{"formula": "O6PbSnTi2", "sg": "P4/mmm, No. 123", "case": "pressurized to 4.5 GPa", "xc": "PBE+U", "hole mass (harmonic mean over directions) [m_e]": 0.390}